Calculations on a free-standing 2D crystal of molybdenum ditelluride with HSE06 yield an electron affinity of 3.7 eV.
Calculations on a free-standing 2D crystal of ordered Sn0.5Ge0.5Se (uniaxially strained by +1% along a shortest lattice vector) with rev-vdW-DF2 (remark: doubtful) yield an electron affinity of 3.8 eV.
Calculations on a sheet of TiSnF8 with HSEsol yield an electron affinity of 6.4 eV.
With PBE+SOC, we obtain for a sheet of WMo3SSe7 (+1% biaxial strain in its plane) (remark: doubtful) an electron affinity of 4.2 eV.
Calculations on a sheet of Hf3S4Se2 (+0.75% biaxial strain in its plane) with PBE yield an electron affinity of 5.0 eV.
Calculations on a sheet of PtSSe (+1.5% biaxial strain in its plane) with LDA yield an electron affinity of 4.7 eV.
With PBEsol, we obtain for a free-standing 2D crystal of ordered HfSe1.5S0.5 (uniaxially strained by +1.6% along a shortest lattice vector) an electron affinity of 5.1 eV.
With PBEsol, we obtain for a free-standing 2D crystal of SeTeW (under an in-plane biaxial strain of +2%) (remark: doubtful) an electron affinity of 4.1 eV.
With HSE06, we obtain for a free-standing 2D crystal of BiI6Sb an electron affinity of 3.7 eV.
Calculations on a free-standing 2D crystal of PbS2Se2Sn3 (under an in-plane biaxial strain of +1.5%) with r2SCAN (remark: doubtful) yield an electron affinity of 3.3 eV.
With HSE06@PBE, we obtain for a free-standing 2D crystal of ordered In0.5Ga0.5S (lattice parameters set to InGaSe2 values) (remark: doubtful) an electron affinity of 4.7 eV.
Calculations on a sheet of V2NiS5 (on the lattice of Ta2NiS5) with PBE yield an electron affinity of 5.7 eV.
With PBE, we obtain for a free-standing 2D crystal of ordered Sn0.5Ge0.5Se2 an electron affinity of 5.4 eV.
Calculations on a free-standing 2D crystal of HfSSe with PBE yield an electron affinity of 5.0 eV.
With PBEsol, we obtain for a free-standing 2D crystal of arsenic triselenide an electron affinity of 4.6 eV.
With r2SCAN, we obtain for a sheet of GeScSbTe4 (remark: doubtful) an electron affinity of 5.2 eV.
With HSE06, we obtain for a free-standing 2D crystal of cobalt(II) bromide (lattice parameters set to CoCl2 values) (remark: doubtful: this k-mesh is coarse for a metal) an electron affinity of 3.9 eV.
Calculations on a free-standing 2D crystal of In6S2Se3Te (under an in-plane biaxial strain of +1.2%) with PBE (remark: doubtful) yield an electron affinity of 4.5 eV.
With r2SCAN, we obtain for a sheet of SnPbSSe (+1.5% biaxial strain in its plane) (remark: doubtful) an electron affinity of 2.6 eV.
Calculations on a free-standing 2D crystal of ordered AlSe0.5S0.5 (under an in-plane biaxial strain of +3%) with HSE06 yield an electron affinity of 3.8 eV.
With HSEsol, we obtain for a free-standing 2D crystal of germanium selenide (uniaxially strained by +2.4% along a shortest lattice vector) (remark: doubtful: the k-points may have missed a band edge, or a crossing of bands) an electron affinity of 3.4 eV.
With PBE+D3(BJ), we obtain for a free-standing 2D crystal of S4Se2Sn3 (uniaxial strain of +1.5% in the sheet plane, transverse to the shortest primitive vector) an electron affinity of 5.2 eV.
Calculations on a free-standing 2D crystal of ordered AsSbS0.5Te2.5 with HSE06@PBE (remark: doubtful) yield an electron affinity of 4.7 eV.
With HSEsol, we obtain for a free-standing 2D crystal of GeSSe (remark: doubtful: the step to a band edge, which was taken from another method's bands, may not hold here) an electron affinity of 5.7 eV.